Relaxed structures from a DFT study of these cases:
- a Ga dangling bond (backed by two As and one O) with added O near the interface of Al2O3 on cation-terminated In0.5Ga0.5As(001)
- a Ga dangling bond (backed by two As and one O) near the interface of Al2O3 on cation-terminated In0.5Ga0.5As(001)

They can include metastable forms and reference structures, such as a clean host or a free molecule. Learned potentials proposed many of the starting structures, and made any amorphous part.

A periodic cell (Al58As48Ga28HIn28O99, charge -1), relaxed in r2SCAN:
262
Lattice="11.849 0 0 0 11.7451 0 0.4268 0.5867 31.418" pbc="T T T"
In 0.467 0.114 0.045
In 6.545 5.611 0.012
Ga 9.117 3.13 0.1
O 7.903 10.596 0.113
Ga 2.659 3.303 0.233
In 11.459 6.587 0.249
In 6.161 0.061 0.445
Ga 8.998 9.274 0.83
Ga 2.925 9.177 0.857
As 4.396 4.74 1.518
As 7.667 1.813 1.664
As 10.276 4.716 1.663
As 7.553 7.47 1.737
As 1.689 1.665 1.827
As 1.564 7.471 1.827
As 10.562 10.781 1.884
As 4.446 10.639 2.004
In 0.071 3.228 3.126
In 5.944 3.277 3.082
Ga 9.041 0.37 3.229
Ga 3.128 6.093 3.19
Ga 8.905 6.087 3.242
In 6.024 8.971 3.28
In 0.102 9.121 3.316
Ga 3.029 0.359 3.395
As 1.711 4.65 4.64
As 7.654 10.552 4.632
As 4.481 1.811 4.725
As 10.329 1.851 4.721
As 7.543 4.645 4.697
As 4.358 7.607 4.736
As 10.316 7.585 4.682
As 1.706 10.559 4.795
In 6.059 0.262 6.144
In 0.118 6.143 6.127
Ga 8.981 9.092 6.141
In 11.913 0.326 6.173
Ga 3.062 3.235 6.167
Ga 8.946 3.247 6.193
In 6 6.154 6.18
Ga 3.051 9.098 6.236
As 1.692 1.777 7.639
As 10.345 4.709 7.631
As 7.604 7.652 7.628
As 10.327 10.567 7.624
As 7.612 1.751 7.653
As 4.405 4.693 7.654
As 1.671 7.62 7.654
As 4.44 10.578 7.651
Ga 3.056 0.303 9.104
Ga 8.982 0.287 9.114
In 6.015 3.232 9.123
In 11.933 3.234 9.121
Ga 3.046 6.16 9.109
Ga 8.988 6.191 9.09
In 6.015 9.105 9.136
In 11.914 9.102 9.11
As 10.348 1.749 10.59
As 4.413 1.769 10.584
As 1.666 4.733 10.582
As 7.626 4.733 10.563
As 4.419 7.602 10.581
As 10.338 7.628 10.6
As 1.664 10.586 10.556
As 7.618 10.576 10.591
Ga 3.036 3.26 12.018
Ga 8.999 3.272 12.028
Ga 3.009 9.075 11.984
In 6.054 0.34 12.061
In 11.937 0.284 12.095
In 6.049 6.181 12.092
In 11.94 6.179 12.112
Ga 8.964 9.094 12.06
As 4.397 10.537 13.374
As 1.658 1.85 13.497
As 7.641 1.858 13.508
As 4.42 4.69 13.502
As 10.306 10.547 13.537
As 10.363 4.677 13.57
As 7.648 7.637 13.59
As 1.668 7.69 13.565
Ga 3.07 0.3 14.771
In 5.99 9.188 14.933
Ga 9.004 0.377 14.956
In 5.988 3.241 15.034
Ga 3.056 6.16 14.95
In 11.944 3.248 15.136
Ga 9.014 6.118 15.079
In 11.817 9.051 15.09
As 1.605 10.751 16.243
As 4.517 1.505 16.327
As 7.462 10.827 16.336
As 4.497 7.601 16.395
As 7.653 4.613 16.549
As 1.771 4.756 16.496
As 10.379 1.672 16.569
As 10.365 7.501 16.681
Ga 2.864 9.056 17.424
Ga 8.765 9.186 17.538
Ga 3.089 2.947 17.614
In 6.425 6.505 17.823
In 0.415 0.509 18.089
Ga 8.911 2.983 18.093
O 1.499 7.98 18.139
In 6.089 0.462 18.321
In 0.378 6.178 18.296
O 7.382 8.228 18.407
O 1.662 2.146 18.558
O 7.886 1.569 18.926
O 4.367 3.342 18.928
O 2.803 9.995 19.101
O 9.787 4.096 19.205
O 8.764 10.222 19.161
O 3.462 6.059 19.501
O 4.291 0.703 19.573
Al 1.338 8.928 19.604
O 0.863 4.665 19.742
O 5.737 10.291 19.688
Al 4.635 4.843 19.777
O 6.129 5.837 19.797
Al 7.238 9.351 19.793
O 11.506 9.364 19.845
Al 1.209 2.971 20.049
O 11.657 11.813 19.988
Al 4.032 10.788 20.143
Al 10.229 10.703 20.182
O 11.87 7.005 20.444
Al 4.377 2.233 20.573
O 11.498 2.535 20.714
Al 8.006 1.457 20.754
O 6.246 2.136 20.884
Al 10.121 3.673 20.886
Al 3.173 6.827 20.991
O 2.305 8.31 20.955
O 9.578 0.527 21.147
O 2.649 2.945 21.077
Al 0.553 5.546 21.216
O 7.227 8.232 21.202
Al 11.02 8.352 21.333
O 8.484 3.127 21.379
O 4.813 4.028 21.36
Al 6.252 6.723 21.368
O 9.616 9.557 21.435
Al 11.37 1.044 21.78
O 3.225 10.604 21.805
Al 6.721 3.679 21.861
O 7.35 11.896 21.925
O 10.926 4.908 21.975
O 2.195 5.675 21.991
O 4.61 6.948 22
O 4.311 1.188 22.167
O 6.979 5.433 22.343
O 1.296 0.92 22.367
Al 3.118 4.076 22.439
O 9.914 7.366 22.444
Al 8.526 8.553 22.506
O 0.362 9.032 22.523
Al 2.181 9.244 22.467
Al 5.992 1.079 22.599
Al 8.994 11.493 22.824
Al 2.889 12.093 22.823
O 10.858 11.428 23.061
O 11.151 2.229 23.225
O 6.542 2.696 23.326
Al 10.326 5.908 23.342
O 1.671 3.743 23.599
O 2.903 8.095 23.636
O 4.209 4.756 23.688
O 8.556 9.956 23.685
Al 1.056 2.059 23.775
Al 3.829 6.557 23.799
O 7.615 7.674 23.828
Al 11.823 10.217 23.805
O 8.857 1.18 23.94
Al 7.37 5.958 24.014
O 1.806 10.323 24.066
O 9.013 5.163 24.221
O 6.192 0.472 24.378
O 2.849 1.26 24.367
O 11.76 6.284 24.361
Al 7.36 1.796 24.579
Al 1.217 5.076 24.718
Al 10.397 1.675 24.804
O 5.265 6.801 24.777
Al 8.182 8.924 25.103
Al 2.407 8.972 25.094
Al 5.084 4.687 25.239
O 6.85 4.794 25.236
O 11.042 9.525 25.224
O 12.166 1.482 25.277
O 2.655 5.924 25.252
O 6.362 9.537 25.402
O 9.469 7.564 25.57
Al 11.398 7.727 25.65
Al 8.593 4.121 25.687
O 10.273 3.334 25.765
Al 6.109 11.228 25.845
Al 3.73 1.461 25.88
Al 5.398 8.157 25.91
O 4.661 3.038 25.963
O 7.847 2.518 26.067
O 1.248 8.271 26.191
O 3.728 8.769 26.229
O 9.795 12.225 26.239
O 1.073 4.289 26.31
O 4.612 11.805 26.556
O 8.605 9.695 26.7
Al 10.312 10.491 26.675
Al 0.785 1.029 26.859
O 4.564 5.354 26.921
Al 2.649 5.092 27.014
O 11.159 6.534 27.015
Al 9.393 6.629 27.05
O 2.441 1.475 27.142
Al 11.456 3.627 27.064
O 6.585 7.472 27.096
O 12.132 11.153 27.06
O 8.757 5.013 27.246
O 6.983 12.037 27.204
Al 8.507 1.25 27.32
Al 2.608 8.083 27.591
Al 4.892 3.654 27.728
O 11.594 2.054 27.89
O 1.94 6.436 27.983
Al 7.65 8.822 28.032
Al 5.623 6.318 28.131
O 3.137 3.802 28.217
O 10.833 9.438 28.21
Al 5.444 12.098 28.344
Al 12.123 6.186 28.417
O 4.181 7.556 28.407
O 4.951 2.087 28.477
O 8.873 2.634 28.534
O 6.309 4.596 28.474
O 8.882 7.438 28.468
O 6.081 9.703 28.461
Al 12.216 10.406 28.622
Al 8.055 4.187 28.704
O 11.763 4.477 28.669
O 1.967 9.511 28.695
Al 3.119 1.947 28.762
O 9.255 12.017 28.793
Al 10.539 1.424 29.209
O 3.743 11.892 29.158
Al 5.206 8.554 29.433
Al 10.009 8.455 29.452
O 8.452 9.475 29.53
O 11.448 7.159 29.661
O 11.75 11.768 29.721
O 6.189 7.096 29.757
Al 3.036 10.465 29.758
Al 8.09 11.14 29.765
O 6.542 12.022 29.828
O 1.755 2.128 29.93
Al 0.652 3.523 29.998
O 8.35 4.724 30.428
O 10.908 2.67 30.575
O 4.188 9.369 30.59
H 4.15 3.264 30.696
O 1.49 4.645 31.058
O 10.484 8.796 31.174
O 2.149 10.779 31.247

A periodic cell (Al58As48Ga28HIn28O99, charge +1), relaxed in r2SCAN:
262
Lattice="11.849 0 0 0 11.7451 0 0.4268 0.5867 31.418" pbc="T T T"
In 0.466 0.116 0.018
Ga 9.104 3.136 0.08
O 7.892 10.607 0.132
Ga 2.643 3.314 0.212
In 11.463 6.583 0.235
In 6.145 0.06 0.459
Ga 2.912 9.157 0.833
Ga 8.989 9.273 0.819
As 4.399 4.733 1.508
As 10.276 4.71 1.648
As 7.671 1.807 1.658
As 7.553 7.455 1.721
As 1.699 1.651 1.807
As 1.568 7.449 1.821
As 10.567 10.776 1.866
As 4.434 10.611 1.996
In 0.07 3.209 3.093
In 5.948 3.269 3.062
Ga 9.047 0.358 3.213
Ga 3.138 6.075 3.178
Ga 8.908 6.072 3.223
In 6.025 8.947 3.257
In 0.105 9.109 3.287
Ga 3.027 0.337 3.38
As 1.723 4.615 4.614
As 7.663 10.522 4.608
As 4.49 1.789 4.701
As 10.343 1.83 4.706
As 7.557 4.619 4.685
As 4.369 7.583 4.728
As 10.324 7.57 4.658
As 1.713 10.527 4.783
In 6.07 0.233 6.112
In 0.134 6.114 6.085
Ga 8.99 9.065 6.125
In 11.922 0.296 6.153
Ga 3.072 3.202 6.15
Ga 8.961 3.22 6.182
In 6.013 6.124 6.164
Ga 3.06 9.064 6.228
As 1.71 1.736 7.621
As 7.625 1.708 7.63
As 4.419 4.657 7.634
As 10.377 4.683 7.601
As 1.681 7.572 7.634
As 7.623 7.613 7.611
As 10.339 10.535 7.608
As 4.455 10.552 7.626
Ga 8.997 0.249 9.107
Ga 3.073 0.261 9.097
In 6.028 3.182 9.102
In 11.959 3.2 9.099
Ga 3.059 6.112 9.099
Ga 9.022 6.152 9.069
In 11.915 9.047 9.089
In 6.028 9.068 9.108
As 7.669 4.671 10.511
As 4.43 7.565 10.547
As 1.674 10.528 10.523
As 4.426 1.729 10.577
As 10.37 1.724 10.564
As 1.695 4.678 10.581
As 10.359 7.575 10.599
As 7.624 10.534 10.57
Ga 3.066 3.21 12.046
Ga 9.026 3.231 12.029
In 6.106 6.136 12.012
Ga 3.007 9.014 11.967
In 11.959 0.237 12.06
In 6.07 0.292 12.061
In 11.965 6.11 12.119
Ga 8.968 9.046 12.056
As 4.397 10.476 13.338
As 1.651 1.798 13.498
As 7.656 1.821 13.488
As 4.536 4.643 13.458
As 10.303 10.53 13.487
As 10.361 4.647 13.589
As 1.677 7.642 13.562
As 7.639 7.576 13.556
Ga 3.074 11.968 14.764
Ga 3.188 6.143 14.876
In 5.968 9.104 14.914
Ga 9.014 0.348 14.975
In 6.097 3.237 15.086
Ga 9.037 6.127 15.129
In 11.718 8.96 15.061
In 11.789 3.05 15.166
As 2.006 4.413 16.187
As 1.567 10.644 16.167
As 4.628 1.373 16.252
As 7.433 10.749 16.264
As 4.483 7.574 16.468
As 7.793 4.533 16.639
As 10.484 1.369 16.671
As 10.374 7.481 16.718
Ga 2.844 9.101 17.53
Ga 8.769 9.158 17.538
Ga 3.246 2.722 17.638
In 6.507 6.451 17.819
Ga 8.969 2.569 18.176
In 1.692 5.808 18.228
O 1.526 7.886 18.192
In 6.077 12.038 18.318
O 7.382 8.205 18.413
In 1.114 11.768 18.489
O 1.767 2.04 18.598
O 7.744 1.323 18.915
O 4.383 3.412 18.932
O 2.833 10.306 18.984
O 8.713 10.22 19.143
O 3.38 6.065 19.528
O 4.381 0.782 19.602
O 0.848 4.64 19.731
Al 0.893 8.384 19.735
O 5.703 10.257 19.675
Al 4.649 4.876 19.83
O 6.064 5.933 19.811
Al 7.221 9.339 19.791
O 11.259 9.269 19.781
O 9.298 3.09 19.851
Al 1.266 2.936 20.056
O 11.747 11.672 20.12
Al 10.146 10.733 20.167
Al 4.056 10.865 20.172
Al 4.467 2.31 20.625
O 11.897 7.091 20.648
Al 8.104 1.722 20.727
O 11.643 2.492 20.796
O 2.303 8.395 20.841
O 6.336 2.396 20.916
O 9.627 0.587 21.128
O 2.675 2.92 21.101
Al 3.12 6.883 21.069
Al 0.467 5.513 21.219
O 7.188 8.276 21.231
O 4.717 4.121 21.412
Al 6.224 6.767 21.404
Al 10.876 8.435 21.441
O 9.526 9.683 21.503
Al 10.211 3.296 21.605
Al 11.451 0.918 21.723
O 3.226 10.654 21.796
O 7.374 12.032 21.888
O 8.487 3.123 22.042
O 2.138 5.678 21.953
O 4.574 6.972 21.996
Al 6.787 3.736 22.099
O 10.898 4.925 22.081
O 4.366 1.192 22.15
O 1.3 0.924 22.418
Al 3.094 4.115 22.438
O 6.91 5.515 22.436
Al 2.146 9.309 22.406
O 9.817 7.438 22.474
O 0.322 9.158 22.467
Al 8.432 8.649 22.564
Al 6.023 1.104 22.655
Al 8.964 11.559 22.804
Al 2.923 12.139 22.838
O 11.028 2.333 23.122
O 10.848 11.513 23.11
Al 10.246 5.995 23.397
O 6.347 2.725 23.491
O 1.614 3.8 23.582
O 2.845 8.099 23.559
Al 1.024 2.123 23.738
O 4.155 4.776 23.743
O 8.511 10.053 23.726
Al 11.825 10.292 23.827
Al 3.819 6.585 23.872
O 7.59 7.777 23.884
O 8.804 1.195 23.988
O 1.807 10.349 24.046
Al 7.216 6.095 24.128
O 8.928 5.298 24.294
O 2.856 1.307 24.365
O 11.717 6.369 24.364
O 6.189 12.197 24.404
Al 7.313 1.812 24.649
Al 1.171 5.154 24.708
O 5.325 6.895 24.713
Al 10.327 1.711 24.804
Al 2.386 8.972 25.044
Al 8.175 9.008 25.144
O 12.107 1.523 25.199
Al 5.077 4.503 25.223
O 2.608 6.009 25.242
O 11.024 9.579 25.216
O 6.8 4.801 25.268
O 6.364 9.578 25.453
O 9.46 7.645 25.604
O 10.249 3.389 25.728
Al 8.555 4.174 25.688
Al 11.372 7.787 25.667
Al 3.701 1.423 25.901
Al 5.404 8.195 25.917
Al 6.097 11.249 25.889
O 4.664 2.954 26.007
O 7.834 2.563 26.107
O 1.23 8.317 26.174
O 3.713 8.771 26.166
O 9.783 0.535 26.263
O 1.049 4.331 26.284
O 4.586 11.791 26.595
O 8.597 9.762 26.739
Al 10.297 10.54 26.682
Al 0.734 1.079 26.804
O 4.546 5.324 26.854
Al 11.422 3.689 27.048
Al 2.633 5.118 26.996
O 11.145 6.555 27.008
O 12.11 11.197 27.024
O 2.395 1.481 27.131
Al 9.379 6.662 27.052
O 6.602 7.473 27.077
O 6.955 12.09 27.232
Al 8.489 1.286 27.348
O 8.744 5.044 27.257
Al 2.596 8.109 27.547
Al 4.861 3.656 27.75
O 11.568 2.103 27.853
O 1.934 6.466 27.963
Al 5.617 6.315 28.08
Al 7.656 8.844 28.051
O 3.103 3.82 28.2
O 10.839 9.469 28.201
O 4.187 7.567 28.332
Al 12.119 6.218 28.404
Al 5.418 12.127 28.376
O 4.912 2.106 28.526
O 6.286 4.602 28.458
O 8.883 7.466 28.48
O 6.085 9.701 28.469
O 8.876 2.664 28.552
Al 12.224 10.443 28.583
Al 8.037 4.207 28.701
O 11.755 4.512 28.663
O 1.965 9.535 28.653
Al 3.078 1.955 28.757
O 9.242 12.047 28.81
Al 10.531 1.461 29.19
O 3.711 11.908 29.172
Al 5.189 8.543 29.407
Al 10.022 8.484 29.451
O 8.461 9.498 29.551
O 6.157 7.08 29.732
O 11.459 7.191 29.652
Al 3.02 10.463 29.745
O 11.757 11.803 29.685
Al 8.084 11.16 29.78
O 6.524 12.026 29.847
O 1.737 2.162 29.935
Al 0.636 3.558 29.993
O 8.326 4.736 30.428
O 10.901 2.695 30.566
O 4.161 9.349 30.564
H 4.145 3.309 30.675
O 1.47 4.67 31.071
O 10.49 8.799 31.182
O 2.127 10.76 31.238
In 6.956 6.204 31.403

A periodic cell (Al58As48Ga28HIn28O99, net moment 1 μB), relaxed in r2SCAN:
262
Lattice="11.849 0 0 0 11.7451 0 0.4268 0.5867 31.418" pbc="T T T"
In 0.469 0.136 0.045
In 6.533 5.631 0.015
Ga 9.107 3.146 0.1
O 7.872 10.605 0.13
Ga 2.665 3.32 0.238
In 11.453 6.6 0.271
In 6.137 0.077 0.455
Ga 2.91 9.187 0.849
Ga 8.977 9.284 0.833
As 4.392 4.744 1.519
As 7.661 1.818 1.662
As 10.269 4.718 1.666
As 7.544 7.47 1.741
As 1.691 1.67 1.825
As 1.563 7.476 1.829
As 10.555 10.786 1.876
As 4.432 10.635 2.007
In 0.056 3.216 3.119
In 5.933 3.27 3.078
Ga 9.03 0.364 3.223
Ga 3.116 6.085 3.189
Ga 8.891 6.078 3.242
In 6.007 8.961 3.276
In 0.084 9.117 3.307
Ga 3.013 0.345 3.396
As 1.701 4.628 4.631
As 7.647 10.532 4.622
As 4.472 1.794 4.718
As 10.322 1.832 4.716
As 7.534 4.625 4.695
As 4.35 7.587 4.733
As 10.307 7.569 4.674
As 1.695 10.537 4.793
In 6.044 0.232 6.131
In 0.099 6.109 6.114
Ga 8.966 9.064 6.135
In 11.896 0.297 6.167
Ga 3.048 3.207 6.162
Ga 8.932 3.218 6.187
In 5.985 6.125 6.176
Ga 3.035 9.065 6.231
As 1.683 1.736 7.63
As 7.604 1.709 7.641
As 4.394 4.657 7.647
As 10.331 4.671 7.622
As 1.659 7.572 7.64
As 7.594 7.613 7.621
As 4.434 10.537 7.637
As 10.316 10.529 7.616
Ga 3.043 0.25 9.092
Ga 8.966 0.239 9.109
In 6.002 3.183 9.107
In 11.915 3.185 9.108
Ga 3.025 6.11 9.108
Ga 8.968 6.14 9.086
In 11.893 9.042 9.094
In 5.999 9.057 9.129
As 1.656 10.512 10.532
As 4.413 1.703 10.561
As 10.338 1.693 10.579
As 1.649 4.67 10.574
As 7.606 4.676 10.555
As 4.4 7.553 10.569
As 10.329 7.562 10.587
As 7.608 10.518 10.582
Ga 3.025 3.177 11.995
Ga 8.98 3.208 12.021
Ga 2.989 9.011 11.994
In 6.038 0.272 12.062
In 6.012 6.115 12.085
In 11.919 6.108 12.114
Ga 8.95 9.021 12.05
In 11.916 11.938 12.07
As 4.381 10.474 13.376
As 1.68 1.717 13.453
As 7.63 1.787 13.498
As 4.376 4.613 13.479
As 10.317 10.439 13.521
As 10.346 4.597 13.562
As 1.649 7.616 13.563
As 7.607 7.581 13.564
Ga 3.059 11.941 14.836
Ga 8.999 12.01 14.917
In 5.949 3.172 15.011
Ga 3.025 6.079 14.959
Ga 8.964 6.059 15.047
In 5.933 9.1 14.957
In 11.953 3.093 15.059
In 11.843 8.985 15.136
As 1.669 10.594 16.32
As 7.434 10.767 16.308
As 4.526 1.442 16.351
As 4.453 7.489 16.391
As 10.43 1.499 16.508
As 1.727 4.612 16.459
As 7.605 4.556 16.497
As 10.327 7.421 16.637
Ga 8.746 9.12 17.505
Ga 2.855 8.845 17.63
Ga 3.097 2.882 17.651
In 6.422 6.472 17.814
Ga 9.017 2.95 17.934
In 0.52 0.402 18.098
In 11.625 5.411 18.101
O 1.389 7.824 18.095
In 6.182 0.466 18.362
O 7.372 8.2 18.43
O 1.645 2.117 18.611
O 10.079 4.195 18.681
O 7.989 1.651 18.923
O 4.371 3.354 18.937
O 3.331 9.893 18.986
O 8.793 10.199 19.103
O 3.543 6.094 19.48
O 4.379 0.753 19.592
Al 0.873 8.259 19.657
O 0.858 4.674 19.803
Al 4.67 4.852 19.778
O 6.192 5.805 19.805
O 11.292 9.244 19.844
Al 7.311 9.352 19.804
O 5.961 10.461 19.786
O 11.727 11.693 20.008
Al 1.218 2.979 20.093
Al 10.192 10.679 20.14
Al 4.187 10.809 20.136
Al 4.429 2.267 20.585
O 11.803 7.041 20.637
Al 8.101 1.536 20.75
O 11.535 2.506 20.805
O 2.222 8.311 20.847
O 6.341 2.225 20.884
Al 3.2 6.879 20.944
O 9.645 0.546 21.1
O 2.67 2.952 21.101
O 7.234 8.244 21.222
Al 0.564 5.556 21.271
O 4.829 4.047 21.371
Al 6.266 6.731 21.351
O 8.632 3.156 21.489
Al 10.903 8.432 21.463
O 9.518 9.688 21.515
Al 11.483 0.862 21.633
O 3.258 10.629 21.766
Al 10.369 3.33 21.897
Al 6.777 3.725 21.894
O 7.427 11.978 21.928
O 2.238 5.713 21.972
O 4.626 6.998 21.973
O 4.367 1.205 22.172
O 11.023 4.959 22.215
O 1.306 0.945 22.382
Al 3.144 4.116 22.426
O 6.988 5.474 22.372
Al 2.166 9.279 22.354
O 9.841 7.452 22.524
O 0.339 9.123 22.521
Al 6.05 1.118 22.598
Al 8.438 8.626 22.573
Al 9.031 11.496 22.8
Al 2.926 12.102 22.814
O 10.905 11.495 23.055
O 11.07 2.372 23.232
O 6.583 2.733 23.345
Al 10.319 6.055 23.471
O 1.652 3.795 23.584
O 2.884 8.131 23.561
O 4.213 4.794 23.682
O 8.545 10.019 23.749
Al 1.102 2.097 23.773
Al 3.831 6.6 23.759
Al 11.869 10.293 23.837
O 8.89 1.201 23.94
O 7.585 7.731 23.894
O 1.848 10.389 24.032
Al 7.33 6.014 24.051
O 9 5.213 24.247
O 2.848 1.329 24.342
O 6.218 0.498 24.375
O 11.787 6.402 24.421
Al 7.387 1.81 24.588
Al 1.219 5.142 24.716
O 5.273 6.828 24.753
Al 10.365 1.707 24.869
Al 2.438 9.01 25.035
O 12.142 1.482 25.218
Al 5.072 4.734 25.239
O 2.666 5.974 25.238
Al 8.187 8.975 25.155
O 11.057 9.598 25.236
O 6.841 4.829 25.263
O 6.372 9.583 25.432
O 9.498 7.609 25.574
Al 8.577 4.166 25.711
Al 11.433 7.81 25.693
O 10.275 3.381 25.773
Al 3.729 1.515 25.869
Al 5.418 8.185 25.898
Al 6.105 11.272 25.851
O 4.652 3.087 25.959
O 7.861 2.548 26.069
O 1.283 8.351 26.172
O 3.751 8.801 26.177
O 9.788 0.528 26.268
O 1.067 4.339 26.299
O 4.605 11.859 26.542
O 8.624 9.734 26.736
Al 10.318 10.539 26.7
Al 0.775 1.082 26.831
O 4.562 5.404 26.918
Al 2.653 5.144 27.008
O 11.18 6.601 27.043
O 2.428 1.531 27.116
Al 11.453 3.695 27.079
Al 9.414 6.676 27.062
O 6.61 7.503 27.086
O 12.127 11.209 27.06
O 6.974 12.082 27.212
O 8.774 5.059 27.26
Al 8.494 1.293 27.353
Al 2.629 8.144 27.559
Al 4.887 3.703 27.726
O 11.585 2.101 27.866
O 1.956 6.497 27.966
Al 5.632 6.362 28.123
Al 7.668 8.853 28.06
O 3.13 3.85 28.208
O 10.86 9.471 28.214
Al 12.15 6.237 28.436
O 4.201 7.618 28.375
Al 5.441 12.157 28.35
O 4.941 2.137 28.471
O 8.86 2.679 28.538
O 6.31 4.639 28.465
O 8.898 7.474 28.484
O 6.114 9.734 28.488
Al 0.39 10.45 28.615
Al 3.107 1.995 28.75
Al 8.052 4.232 28.715
O 11.782 4.527 28.678
O 1.989 9.563 28.67
O 9.25 12.061 28.813
O 3.74 11.938 29.148
Al 10.555 1.453 29.208
Al 5.213 8.589 29.436
Al 10.033 8.491 29.466
O 8.483 9.514 29.545
O 11.474 7.202 29.679
O 11.759 11.806 29.712
O 6.184 7.122 29.756
Al 3.048 10.504 29.752
Al 8.081 11.171 29.779
O 6.537 12.069 29.831
O 1.747 2.164 29.917
Al 0.654 3.562 30.011
O 8.341 4.754 30.438
O 10.908 2.703 30.567
O 4.189 9.402 30.585
H 4.143 3.271 30.694
O 1.495 4.672 31.077
O 10.482 8.809 31.196
O 2.144 10.798 31.236
